Calculations on CuRhW₂ in I4/mmm, tetragonal with DFT-r2SCAN yield a resistivity times mean free path, ρλ (in the basal plane) of 6.273 10⁻¹⁶ Ω m² and a resistivity times mean free path, ρλ (along c) of 11.44 10⁻¹⁶ Ω m². Calculations on Al₂ZnHf in P4/mmm, tetragonal with SG4 yield a resistivity times mean free path, ρλ (in the basal plane) of 14.56 10⁻¹⁶ Ω m² and a resistivity times mean free path, ρλ (along c) of 13.07 10⁻¹⁶ Ω m². Calculations on RuHf₂N₃ in I4/mmm, tetragonal with DFT-PBEsol yield a resistivity times mean free path, ρλ (in the basal plane) of 8.816 10⁻¹⁶ Ω m², a resistivity times mean free path, ρλ (along c) of 68.15 10⁻¹⁶ Ω m² and a Poisson's ratio (Hill average) of 0.348. With r2SCAN+D3(BJ)-ATM, we obtain for cubic ReO₃ in Pm3̄m, cubic (+1.5% uniaxial strain along [111]) a resistivity times mean free path, ρλ (in the basal plane) of 13.14 10⁻¹⁶ Ω m², a resistivity times mean free path, ρλ (along c) of 12.75 10⁻¹⁶ Ω m², an energy relative to the unstrained cell of 1.888 meV/atom and a uniaxial stress, positive in tension of 3.102 GPa. With DFT-PBEsol, we obtain for Ga₂Pt₂ScCa in P3̄m1, trigonal a resistivity times mean free path, ρλ (in the basal plane) of 9.891 10⁻¹⁶ Ω m², a resistivity times mean free path, ρλ (along c) of 16.58 10⁻¹⁶ Ω m², a Poisson's ratio (Hill average) of 0.328, a longitudinal speed of sound in a polycrystal of 3.786 km/s, a transverse speed of sound in a polycrystal of 1.915 km/s and an elastic Debye temperature of 240.2 K. Calculations on SnHf₂ in I4/mcm, tetragonal with DFT-PBEsol yield a resistivity times mean free path, ρλ (in the basal plane) of 32.01 10⁻¹⁶ Ω m², a resistivity times mean free path, ρλ (along c) of 12.63 10⁻¹⁶ Ω m², a Poisson's ratio (Hill average) of 0.274, a longitudinal speed of sound in a polycrystal of 4.152 km/s, a transverse speed of sound in a polycrystal of 2.317 km/s and an elastic Debye temperature of 275.8 K. With DFT-PBEsol, we obtain for IrB in P4/nmm a resistivity times mean free path, ρλ (in the basal plane) of 9.182 10⁻¹⁶ Ω m² and a resistivity times mean free path, ρλ (along c) of 21.16 10⁻¹⁶ Ω m². Calculations on InNbHf in I4mm, tetragonal with DFT-r2SCAN yield a resistivity times mean free path, ρλ (in the basal plane) of 12.27 10⁻¹⁶ Ω m² and a resistivity times mean free path, ρλ (along c) of 18.12 10⁻¹⁶ Ω m². With DFT-PBEsol, we obtain for NbPdS2 in R-3m a resistivity times mean free path, ρλ (in the basal plane) of 17.72 10⁻¹⁶ Ω m², a Poisson's ratio (Hill average) of 0.318, a longitudinal speed of sound in a polycrystal of 5.490 km/s, a transverse speed of sound in a polycrystal of 2.836 km/s and an elastic Debye temperature of 366.7 K. With DFT-r2SCAN, we obtain for PtRh3 in P4/mmm a resistivity times mean free path, ρλ (in the basal plane) of 3.839 10⁻¹⁶ Ω m² and a resistivity times mean free path, ρλ (along c) of 4.950 10⁻¹⁶ Ω m². With DFT-PBEsol, we obtain for AlMo in P6₃/mmc, hexagonal a resistivity times mean free path, ρλ (in the basal plane) of 6.982 10⁻¹⁶ Ω m² and a resistivity times mean free path, ρλ (along c) of 7.709 10⁻¹⁶ Ω m². With DFT-PBEsol, we obtain for SrMgAl3 in I-4m2 a resistivity times mean free path, ρλ (in the basal plane) of 17.99 10⁻¹⁶ Ω m², a resistivity times mean free path, ρλ (along c) of 43.38 10⁻¹⁶ Ω m², a Poisson's ratio (Hill average) of 0.197, a longitudinal speed of sound in a polycrystal of 6.079 km/s, a transverse speed of sound in a polycrystal of 3.734 km/s and an elastic Debye temperature of 431.0 K. With DFT-PBEsol, we obtain for ZnTi₂Hf in P4/mmm, tetragonal a resistivity times mean free path, ρλ (in the basal plane) of 17.47 10⁻¹⁶ Ω m², a resistivity times mean free path, ρλ (along c) of 16.71 10⁻¹⁶ Ω m², a Poisson's ratio (Hill average) of 0.288, a longitudinal speed of sound in a polycrystal of 4.799 km/s, a transverse speed of sound in a polycrystal of 2.618 km/s and an elastic Debye temperature of 339.7 K. Calculations on ZnTi₂Sb₃ in P4̄m2, tetragonal with DFT-PBEsol yield a resistivity times mean free path, ρλ (in the basal plane) of 12.99 10⁻¹⁶ Ω m², a resistivity times mean free path, ρλ (along c) of 37.07 10⁻¹⁶ Ω m², a Poisson's ratio (Hill average) of 0.237, a longitudinal speed of sound in a polycrystal of 4.996 km/s, a transverse speed of sound in a polycrystal of 2.932 km/s and an elastic Debye temperature of 359.1 K. With DFT-r2SCAN, we obtain for CuRu₂ in I4/mmm, tetragonal (on the lattice of Ru2Pt) a resistivity times mean free path, ρλ (in the basal plane) of 5.036 10⁻¹⁶ Ω m² and a resistivity times mean free path, ρλ (along c) of 10.15 10⁻¹⁶ Ω m². With DFT (LDA), we obtain for Mo in Im-3m (+0.8% biaxial strain in the (111) plane) a resistivity times mean free path, ρλ (in the basal plane) of 5.718 10⁻¹⁶ Ω m², a resistivity times mean free path, ρλ (along c) of 5.758 10⁻¹⁶ Ω m², an energy relative to the unstrained cell of 2.580 meV/atom and a mean in-plane stress, positive in tension of 3.459 GPa. Calculations on Hf2NbC2N in I4mm with DFT-PBEsol yield a resistivity times mean free path, ρλ (in the basal plane) of 8.996 10⁻¹⁶ Ω m², a resistivity times mean free path, ρλ (along c) of 17.70 10⁻¹⁶ Ω m², a Poisson's ratio (Hill average) of 0.214, a longitudinal speed of sound in a polycrystal of 6.829 km/s, a transverse speed of sound in a polycrystal of 4.120 km/s and an elastic Debye temperature of 599.8 K. With DFT-PBEsol, we obtain for Lu₂CaSbN in P4/mmm, tetragonal a resistivity times mean free path, ρλ (in the basal plane) of 11.46 10⁻¹⁶ Ω m², a resistivity times mean free path, ρλ (along c) of 9.319 10⁻¹⁶ Ω m², a Poisson's ratio (Hill average) of 0.266, a longitudinal speed of sound in a polycrystal of 4.115 km/s, a transverse speed of sound in a polycrystal of 2.322 km/s and an elastic Debye temperature of 281.9 K. Calculations on BaMgCd in P-6m2 (on the lattice of BaMgAg) with DFT-r2SCAN yield a resistivity times mean free path, ρλ (in the basal plane) of 16.06 10⁻¹⁶ Ω m² and a resistivity times mean free path, ρλ (along c) of 14.47 10⁻¹⁶ Ω m². Calculations on TaGeSb in P4/nmm, tetragonal with DFT-PBEsol yield a resistivity times mean free path, ρλ (in the basal plane) of 27.85 10⁻¹⁶ Ω m², a Poisson's ratio (Hill average) of 0.238, a longitudinal speed of sound in a polycrystal of 4.833 km/s, a transverse speed of sound in a polycrystal of 2.832 km/s and an elastic Debye temperature of 352.3 K. With DFT-PBEsol, we obtain for La3In2Si in P-3m1 a resistivity times mean free path, ρλ (in the basal plane) of 29.18 10⁻¹⁶ Ω m², a resistivity times mean free path, ρλ (along c) of 25.57 10⁻¹⁶ Ω m², a Poisson's ratio (Hill average) of 0.346, a longitudinal speed of sound in a polycrystal of 3.531 km/s, a transverse speed of sound in a polycrystal of 1.712 km/s and an elastic Debye temperature of 189.7 K. Calculations on HfScN₂ in P4/mmm, tetragonal with DFT-r2SCAN yield a resistivity times mean free path, ρλ (in the basal plane) of 10.45 10⁻¹⁶ Ω m² and a resistivity times mean free path, ρλ (along c) of 11.12 10⁻¹⁶ Ω m². Calculations on Ni₂LuCaAs₂ in P3̄m1, trigonal with DFT-PBEsol yield a resistivity times mean free path, ρλ (in the basal plane) of 14.77 10⁻¹⁶ Ω m², a resistivity times mean free path, ρλ (along c) of 126.2 10⁻¹⁶ Ω m², a Poisson's ratio (Hill average) of 0.292, a longitudinal speed of sound in a polycrystal of 4.639 km/s, a transverse speed of sound in a polycrystal of 2.513 km/s and an elastic Debye temperature of 319.7 K. Calculations on CuZnSrGe₂ in I4̄m2, tetragonal with DFT-PBEsol yield a resistivity times mean free path, ρλ (in the basal plane) of 17.03 10⁻¹⁶ Ω m², a resistivity times mean free path, ρλ (along c) of 21.95 10⁻¹⁶ Ω m², a Poisson's ratio (Hill average) of 0.244, a longitudinal speed of sound in a polycrystal of 4.569 km/s, a transverse speed of sound in a polycrystal of 2.660 km/s and an elastic Debye temperature of 331.1 K.